First-principles data

LAK run on trigonal Ti₃Pt₂NiSi₃ (#156), -1% [112̄0] uniaxial strain (remark: doubtful) finished: CBM effective mass = 2.16 m0
r2SCAN run on tetragonal LaKF₄ (#123) (remark: doubtful) finished: CBM effective mass = 4.39 m0
GLLB-SC run on trigonal CdZn₅Se₄Te₂ (#157) finished: CBM effective mass = 0.11 m0
PBEsol run on trigonal BeZn₂Se₂Te (#156), +2.25% biaxial strain in (101̄0), no Poisson relaxation finished: CBM effective mass = 0.11 m0